Computed values

Crystal & Functional & Remark & D(0 K) [eV] \\
\hline
splitting of a free, rearranged SiBrI3⁺ ion into neutral SiI3 and a singly charged bromine cation & ωB97M-V//ωB97X-D3(BJ) & not checked against measurements & 6.03 \\
gas-phase dissociation SnMe3(OCH2CF3)⁻ → SnMe3⁻ + OCH2CF3 & ωB97M-V//ωB97X-D3(BJ) & not checked against measurements; the ion is at best metastable; a dipole-bound anion wouldn't show in this basis & 2.18 \\